Calculated properties

Fe5Pt4Mn in P4/mmm; GGA-PBEsol; transverse acoustic velocity vT in polycrystalline form: 2.672 km/s; ΘD (elastic): 375.7 K
Sc2CrMnCSi2 in Cm, Cm order with 33% unlike pairs; MACE-MPA-0 (machine-learned potential); transverse acoustic velocity vT in polycrystalline form: 3.920 km/s; ΘD (elastic): 536.0 K
RbAuTeSe2 in C2/c; GGA-PBEsol; transverse acoustic velocity vT in polycrystalline form: 1.167 km/s; ΘD (elastic): 124.8 K
trigonal ScNbN2 in P-3m1; PET-OMAD-S (machine-learned potential); transverse acoustic velocity vT in polycrystalline form: 4.803 km/s; ΘD (elastic): 720.0 K
LaYSi2O7 in C2/c, C2 order with 33% unlike pairs; SevenNet-l3i5 (machine-learned potential); transverse acoustic velocity vT in polycrystalline form: 3.235 km/s; ΘD (elastic): 446.6 K
Y3CoAg2 in P4/mmm; r²SCAN; transverse acoustic velocity vT in polycrystalline form: 2.274 km/s; ΘD (elastic): 268.3 K
triclinic NaZnCdInS4 in P1, ordered P1 structure with 80% unlike-atom pairs; MACE-MPA-0 (machine-learned potential); transverse acoustic velocity vT in polycrystalline form: 1.933 km/s; ΘD (elastic): 221.2 K
orthorhombic VPdPt in Fmm2; PET-OMat-S (machine-learned potential); transverse acoustic velocity vT in polycrystalline form: 2.584 km/s; ΘD (elastic): 352.3 K
monoclinic VMoB2 in Cm; PET-OMat-S (machine-learned potential); transverse acoustic velocity vT in polycrystalline form: 5.271 km/s; ΘD (elastic): 811.6 K
tetragonal CaGdSeS in P4mm; r²SCAN (remark: not the ground state); transverse acoustic velocity vT in polycrystalline form: 2.918 km/s; ΘD (elastic): 335.0 K
Sc3Co2Zn in P4/mmm; r²SCAN; transverse acoustic velocity vT in polycrystalline form: 3.333 km/s; ΘD (elastic): 430.9 K
La2FeIr4Ge3 in P-4m2; r²SCAN (remark: not the ground state); transverse acoustic velocity vT in polycrystalline form: 2.191 km/s; ΘD (elastic): 277.0 K
trigonal GaB2NP2 in P3m1; SOGGA; transverse acoustic velocity vT in polycrystalline form: 5.738 km/s; ΘD (elastic): 832.7 K
MnCo2PtNi4 in P4/mmm; GGA-PBEsol; transverse acoustic velocity vT in polycrystalline form: 3.047 km/s; ΘD (elastic): 451.9 K
UCu2Si2 in I4/mmm; GGA-PBEsol; transverse acoustic velocity vT in polycrystalline form: 2.792 km/s; ΘD (elastic): 374.7 K
triclinic NaZn2AlSe4 in P1; PET-OMAD-S (machine-learned potential); transverse acoustic velocity vT in polycrystalline form: 1.788 km/s; ΘD (elastic): 206.8 K
Ba2HfOS3 in Immm; GGA-PBEsol; transverse acoustic velocity vT in polycrystalline form: 2.584 km/s; ΘD (elastic): 299.9 K
orthorhombic VW in Cmmm; r²SCAN; transverse acoustic velocity vT in polycrystalline form: 2.449 km/s; ΘD (elastic): 335.9 K
EuNi2Ga in P63/mmc; GGA-PBEsol; transverse acoustic velocity vT in polycrystalline form: 2.135 km/s; ΘD (elastic): 273.5 K
orthorhombic YTaO4 (yttrium tantalate) in Cmc21; GGA-PBEsol; transverse acoustic velocity vT in polycrystalline form: 3.180 km/s; ΘD (elastic): 445.3 K
orthorhombic ZnMgSe2 in Pmc21; GGA-PBEsol; transverse acoustic velocity vT in polycrystalline form: 2.135 km/s; ΘD (elastic): 246.7 K
rhombohedral Ag2Cu5 in R-3m; GGA-PBEsol; transverse acoustic velocity vT in polycrystalline form: 2.144 km/s; ΘD (elastic): 305.4 K
CdSnO3 in R-3c; GGA-PBEsol; transverse acoustic velocity vT in polycrystalline form: 3.025 km/s; ΘD (elastic): 436.1 K [expt.: CdSnO3 (perovskite structure, Pnma): transverse speed of sound = 3.38 km/s (polycrystal)]
orthorhombic MgHgTe2 in Aem2; SevenNet-0 (machine-learned potential); transverse acoustic velocity vT in polycrystalline form: 1.408 km/s; ΘD (elastic): 143.2 K
orthorhombic K2AgAuS2 in Ama2; GGA-PBEsol; transverse acoustic velocity vT in polycrystalline form: 1.908 km/s; ΘD (elastic): 218.8 K
orthorhombic Mo3Pt5 in Cmmm; GGA-PBEsol; transverse acoustic velocity vT in polycrystalline form: 2.741 km/s; ΘD (elastic): 370.1 K
monoclinic Mg2V2O7 (magnesium pyrovanadate) in C2/m; GGA-PBEsol; transverse acoustic velocity vT in polycrystalline form: 3.667 km/s; ΘD (elastic): 534.1 K
rhombohedral PtNi3S6 in R32; PET-OMat-S (machine-learned potential); transverse acoustic velocity vT in polycrystalline form: 2.676 km/s; ΘD (elastic): 357.5 K
monoclinic Cu2ZnSiSe2Te2 in C2; GGA-PBEsol; transverse acoustic velocity vT in polycrystalline form: 2.218 km/s; ΘD (elastic): 258.7 K
tetragonal NbTa2Fe3 in P4/mmm; r²SCAN; transverse acoustic velocity vT in polycrystalline form: 2.526 km/s; ΘD (elastic): 346.4 K
cubic WMnFeGa in P-43m; MACE-MPA-0 (machine-learned potential); transverse acoustic velocity vT in polycrystalline form: 2.595 km/s; ΘD (elastic): 366.8 K
hexagonal Nb3Co2Al3 in P-62m; GGA-PBEsol; transverse acoustic velocity vT in polycrystalline form: 3.421 km/s; ΘD (elastic): 461.1 K